Computed values

We ran DFT-PBEsol on Ag2CdSiSe3Te (No. 8) (+3% biaxial strain in the (100) plane) and found that its volume is 27.1 Å³ per atom.
We ran DFT-r2SCAN on ScSb2S4Br (No. 12) and found that its formation energy per atom is -1.00 eV per atom.
We ran DFT-HSE06 on MnAu2 (No. 139) (remark: without LO-TO splitting) and found that its top zone-centre optical mode is 177 cm-1.
We ran DFT-HSE06 on Cd3ZnS3Se (No. 6) and found that its theoretical band-gap energy is 2.00 eV.
When MgAg2SiSe4 (No. 121) (-3% uniaxial strain along [001]) is calculated with N12-SX, the volume is 25.0 Å³ per atom.
When HgSb2Se2Cl2 (No. 12) (+0.8% biaxial strain in the (001) plane) is calculated with DFT-r2SCAN, the lattice parameter a is 14.96 angstrom, the length of lattice vector b is 4.001 angstrom, the unit-cell parameter c is 7.282 angstrom, the crystal density is 5.364 g/cm³, the avg. NN distance rNN is 2.798 angstrom and the minimum first-shell distance around Se is 2.640 angstrom.
When Nb2V3Ni (No. 166) is calculated with DFT-PBEsol (remark: without LO-TO splitting), the top zone-centre optical mode is 360 cm-1.
When Mg3HgS2Se2 (No. 160) is calculated with r2SCAN+D3(BJ), the lowest zone-centre optic mode frequency (negative when imaginary) is 26.68 cm-1, the relative permittivity εr (electronic contribution, averaged over directions) is 4.964 and the n_avg (long-wavelength limit, mean over directions) is 2.228.
We ran DFT-r2SCAN on CsI2 (No. 12) (+2% biaxial strain in the (100) plane) and found that its lowest zone-centre optic mode frequency (negative when imaginary) is 12.29 cm-1, its relative permittivity εr (electronic contribution, averaged over directions) is 3.902 and its n_avg (long-wavelength limit, mean over directions) is 1.975.
When Sc3C (No. 167) (on the lattice of Sc3O) is calculated with MS1, the theoretical band-gap energy is 0.00 eV.
We ran DFT (LDA) on V3P (Pm-3n) and found that its electronic density of states near the Fermi level (within about 0.2 eV) is 0.671 states/eV per atom.
We ran DFT-r2SCAN on ZrCoZn (No. 63) (+1.6% uniaxial strain along [001], other dimensions held) and found that its lowest zone-centre optic mode frequency (negative when imaginary) is 131.9 cm-1.
When Lu2ScF9 (No. 148) is calculated with B1WC, the theoretical band-gap energy is 7.94 eV.
We ran DFT-r2SCAN on Ca3Cu2 (No. 164) and found that its volume is 26.7 Å³ per atom.
We ran DFT-PBEsol on MnCd3Se4 (No. 111) and found that its volume is 27.0 Å³ per atom.
When GeTe (R3m) at ambient pressure is measured, the thermal conductivity is 4.4 W/(m K) and the thermal conductivity is 5.9 W/(m K). When alpha-GeTe (No. 160) (at 2 GPa) is calculated with DFT-r2SCAN (remark: doubtful), the directionally averaged lattice thermal conductivity κL at room temperature is 4.359 W/m-K, the basal-plane (⊥ c) lattice thermal conductivity at room temperature is 4.898 W/m-K and the lattice thermal conductivity (κxx + κyy + κzz)/3 at room temperature with one isotope per element is 4.492 W/m-K.